Formula  Symmetry  System  Method  Remark  Result
HfZrO4  Pc  Sc on Hf's site next to Si on Hf's site, polar orthorhombic phase, Hf and Zr in alternate (001) planes, charge 0, spin 1/2, about C1 symmetry, nucleus: Si with 6 O at 1.76 to 1.88 Å, part of the defect, 1.76 Å from the atom with the most spin  DD-PBE0 on HSE06 geometries  a lower, rearranged state exists; the isotropic part lacks core polarization  Fermi-contact hyperfine coupling a for silicon-29 32.4 MHz; anisotropic part b of the silicon-29 hyperfine interaction (where A∥ = a + 2b) -0.70 MHz
amorphous InGaZnO$_4$ quenched at 270 K/ps  -  Zn atom (bonded to 4 O; 2.53 Å from the defect) at an O vacancy (charge +2; the missing O was bonded to 1 In, 1 Ga and 1 Zn; nearest metals Zn at 1.9 Å, In at 2.2 Å, Zn at 2.5 Å, Ga at 3.1 Å and Zn at 3.4 Å)  r2SCAN meta-GGA  such values missed their lab check; a learned potential made the glass; includes a lasting rearrangement of the glass  ⁶⁷Zn NQCC (C_Q) 28.7 MHz; asymmetry parameter η of the electric field gradient tensor 0.17
(0001) surface of β-Si$_3$N$_4$ bearing 6.0 NH$_2$ and 6.0 NH per square nanometer  -  band of the symmetric C-H stretch of CH2 bonded to C and Ru (2 modes per cell) at the reacting site after the step Ru(dmbd)(CO)3 → Ru(dmbd)(CO)2* + CO (dmbd = 2,3-dimethylbutadiene), slab model with a cell area of 1.5 nm²  rev-vdW-DF2  not checked against measurements; the product may have lower forms  IR intensity per cell with the field normal to the surface 22 km/mol
amorphous-phase LaAlO$_3$  -  reaction La-O + H2 → La-H + H-O of one molecule with one La-O bond, at one 2.79 Å bond picked for a low transition state, with the attacked La bonded to 6 O, and the leaving O to 4 La at angles of 87°, 127° and 130° to the bond, in the product  r²SCAN+rVV10  a learned potential made the glass; other bonds change too; the attacked bond doesn't fully break  distance between the attacked La and the leaving O 3.01 angstrom; La(attacked)–H(attacking, from the molecule) distance 2.57 angstrom; distance d(H–H) between the molecule's attacking atom and the atom being transferred 1.33 angstrom; internuclear distance r from the migrating H to the leaving-group O 1.01 angstrom
zincblende InP  -  nitrogen at the phosphorus position adjacent to a phosphorus-on-indium antisite defect, charge 0, C3v symmetry, local vibrational mode: the 4th highest of 7 found about its light atoms, mostly of atoms other than the defect's N and P, 2-fold degenerate, in a phonon gap  r2SCAN meta-GGA  its lab check passed, but had no case like this; further local modes may be missing  harmonic vibrational frequency 279 cm^-1
P63mc GaN containing 1.2×10²¹ cm⁻³ of Mn_Ga substitutional defects (2.78% of Ga sites)  -  ordered doping, neutral 3m-symmetry centers, lattice parameters constrained to undoped r2SCAN values, excluding spin-orbit coupling  TASK on r²SCAN geometries  not checked against measurements  M$_{tot}$ per dopant 4 μB; magnetic moment of the manganese atom 3.89 μB; contribution of Mn's neighbours to the magnetic moment -0.22 μB
monoclinic HfO$_2$  P2$_1$/c, #14  fluorine at the oxygen position adjacent to sulfur at the oxygen position, charge-state-specific ground-state geometry  r2SCAN meta-GGA  not checked against measurements  relaxation volume in charge state -1 with the Fermi level at the valence band maximum 15.5 Å³; V$_{rel}$ (q = -1, E$_F$ = CBM) 14.7 Å³; slope of defect formation energy vs. (001) biaxial tensile strain, charge state -1, Fermi level at VBM -151 meV/%; dE_f/dε (uniaxial stress ∥ [100], tensile ε > 0, q = -1, E$_F$ = E$_{VBM}$) -160 meV/%
H$_3$O⁺-promoted hydrolysis of the Ge–O bond of the SiGe oxide model cluster Ge(OH)$_3$-OSiH$_3$ in water  -  plus 2 explicit H2O, etchant conc. 1 M, proceeding associatively on a path other than the lowest found  LC-ωPBE-D3(BJ)/SMD//B3LYP-D4  this method missed its lab check; probably too high, as the hydronium must stay beside the bond  maximum Gibbs energy rise from the reactants or any minimum to a later transition state at 25 °C 65.4 kJ mol⁻¹
NH$_3$-promoted aqueous hydrolysis of the Si-Si bond of SiH(SiH$_3$)(OH)-SiH$_3$ (Si cluster model)  -  3 added explicit waters, c(etchant) = 1 mol/L, along the associative path  ωB97M-V/SMD//B3LYP-D4  this method missed its lab check  E$_{el}$(reactant complex) − E$_{el}$(separated reactants) -43.6 kJ mol⁻¹; electronic energy of the first transition state (Si–O bond formation with hydrogen transfer) with respect to the isolated reactants -5.3 kJ mol⁻¹; ΔE$_{el}$ (separated reactants → INT1 adduct) -22.7 kJ mol⁻¹; ΔE‡_elec (separated reactants → TS2, Si–Si bond rupture) -16.3 kJ mol⁻¹; relative electronic energy of the second intermediate (bond cleaved, new group at the center, separated reactants set to zero) -34.5 kJ mol⁻¹; electronic energy of TS3 (H transfer) relative to the separated reactants -20.8 kJ mol⁻¹
alpha-quartz SiO$_2$  P3$_2$21, #154  nitrogen at the oxygen position adjacent to fluorine in an interstitial position, overall spin moment 1 μB when the defect charge is -1, 0 μB when it is -2  r2SCAN meta-GGA  it has rearranged away from the named sites; the pair isn't bound at some charges; this method missed its lab check  (2-/-) defect level above the top of the valence band 3.94 eV; (2-/-) defect level below the bottom of the conduction band 2.67 eV
clean MgO(100) surface  -  ordered monolayer of the amine C18H39N (R-NH2 → RNH2*, R = octadecyl), molecular coverage 4.55 nm⁻², 2 per periodic cell  rev-vdW-DF2  this kind of calculation missed its lab check; such changes were mostly too negative  change in work function after coating, taken as the vacuum-level step with band bending neglected -1.51 eV
4H-SiC(0001):OH, with a 1:1 ratio of OH to top-layer Si atoms  -  ordered monolayer of the aminosilane C16H21NSi (O-H* + R-SiMe2(NMe2) → O-SiMe2R* + HNMe2, R = biphenyl-4-yl)  rev-vdW-DF2  not checked against measurements; on the hexagonally stacked one of this polytype's two terraces; a small difference, which magnifies errors; at one density or more, the reference surface relaxed to a lower form  differential reaction energy per molecule from 2.04 to 2.44 molecules/nm² (negative = favorable) 1.2 eV